Simulation summary

## the gas-phase dissociative ionization e⁻ + InMe2(NC4H8) → InMe2⁺ + NC4H8 + 2 e⁻, ligand: pyrrolidino
B2GP-PLYP-D3(BJ)//ωB97X-D3(BJ) results
remark: not checked against measurements
thermochemical threshold energy at 0 K: 8.49 eV